adsorbed C2 on Si-terminated TaSi2(10-12) was studied in optB88-vdW//rev-vdW-DF2 (remark: the same calculation in rev-vdW-DF2 missed its lab check), where its formation energy referenced to gas-phase CH4 and H2 equals 3.26 eV.